Calculated properties

We ran transition-state theory on r²SCAN+rVV10 (no better than guessing on published processes) on the initial uptake of (1-ethyl-1,4-cyclohexadiene)(ethylbenzene)ruthenium with no inhibitor on bare Ru(0001) versus α-cristobalite SiO2(101) with 4.9 Si-H per nm² (precursor at 10 Pa) (remark: this method missed its lab check on sticking probabilities; first steps on ideal surfaces, not a film's selectivity; this approach missed its lab check on selectivity; uptake on H-terminated cristobalite is rough; uptake on Ru(0001) may be too high) and found that its log10 of the uptake rate on Ru(0001) over that on H-terminated cristobalite (350 °C) is 12.2.